BEEF-vdW on rev-vdW-DF2 geometries run on bare Ru(0001) surface, ordered monolayer of the phosphonic acid C6H2F5O3P (R-PO(OH)2 → RPO3H* + ½ H2, R = pentafluorophenyl) (remark: not checked against measurements; a small difference, which magnifies errors) finished: incremental reaction energy per added molecule (2.65 → 3.17 nm⁻², negative if exothermic) = -2.5 eV, incremental reaction energy per added molecule (3.17 → 3.97 nm⁻², negative if exothermic) = -2.5 eV
optB88-vdW on rev-vdW-DF2 geometries run on bare Mo(110) surface, ordered monolayer of the phosphonic acid C11H26NO3P (R-PO(OH)2 → RPO3H* + ½ H2, R = 11-aminoundecyl) (remark: not checked against measurements; a small difference, which magnifies errors) finished: incremental reaction energy per added molecule (3.58 → 4.09 nm⁻², negative if exothermic) = -4.6 eV, incremental reaction energy per added molecule (4.09 → 4.77 nm⁻², negative if exothermic) = -5.0 eV
rev-vdW-DF2 run on bare Au(111), ordered monolayer of the phosphonic acid C7H9O3P (R-PO(OH)2 → RPO3H* + ½ H2, R = benzyl) (remark: not checked against measurements; without the herringbone reconstruction; a small difference, which magnifies errors) finished: incremental reaction energy per added molecule (3.43 → 3.92 nm⁻², negative if exothermic) = -0.2 eV, incremental reaction energy per added molecule (3.92 → 4.58 nm⁻², negative if exothermic) = -0.8 eV
rev-vdW-DF2 run on bare GaN(10-10) surface, ordered monolayer of the thiol C2H6S (R-SH → RS* + H*, R = ethyl, H* on a surface anion) (remark: not checked against measurements; a small difference, which magnifies errors) finished: incremental reaction energy per added molecule (2.43 → 3.04 nm⁻², negative if exothermic) = -2.9 eV, incremental reaction energy per added molecule (3.04 → 4.06 nm⁻², negative if exothermic) = -2.7 eV
rev-vdW-DF2 run on bare Pt(111) surface, ordered monolayer of the phosphonic acid C12H24F3O3P (R-PO(OH)2 → RPO3H* + ½ H2, R = 12,12,12-trifluorododecyl) (remark: not checked against measurements; a small difference, which magnifies errors) finished: incremental reaction energy per added molecule (3.75 → 4.28 nm⁻², negative if exothermic) = -1.6 eV
optB88-vdW on rev-vdW-DF2 geometries run on (001) face of bare monoclinic ZrO2, ordered monolayer of the sulfonic acid C8H18O3S (R-SO3H → RSO3* + H*, R = octyl, H* on a surface anion) (remark: not checked against measurements; the surface may rebuild to a lower form; a small difference, which magnifies errors; at one density or more, includes a rearrangement of the surface) finished: incremental reaction energy per added molecule (2.48 → 3.73 nm⁻², negative if exothermic) = -3.8 eV
r2SCAN+rVV10 on rev-vdW-DF2 geometries run on clean θ-TaN(0001) slab terminated in Ta, ordered monolayer of the thiol C4H10S (R-SH → RS* + ½ H2, R = butyl) (remark: not checked against measurements; the uncoated surface has a lower, rebuilt form; a small difference, which magnifies errors) finished: incremental reaction energy per added molecule (3.84 → 4.48 nm⁻², negative if exothermic) = -3.6 eV, incremental reaction energy per added molecule (4.48 → 5.38 nm⁻², negative if exothermic) = -1.3 eV
r2SCAN+rVV10 on rev-vdW-DF2 geometries run on bare Ag(111) surface, ordered monolayer of the phosphonic acid C12H24F3O3P (R-PO(OH)2 → RPO3H* + ½ H2, R = 12,12,12-trifluorododecyl) (remark: not checked against measurements; a small difference, which magnifies errors) finished: incremental reaction energy per added molecule (3.47 → 3.97 nm⁻², negative if exothermic) = -3.2 eV, incremental reaction energy per added molecule (3.97 → 4.63 nm⁻², negative if exothermic) = -2.2 eV